Calculated properties

fcc Cu Σ7 (321)[-111] symmetrical tilt boundary containing Mg, one solute atom per 0.96 nm²
functional: DFT-PBEsol
remark: the same calculation in r2SCAN missed its lab check
energy change on moving the solute from a substitutional site in bulk Cu to the most stable segregation site: -0.68 eV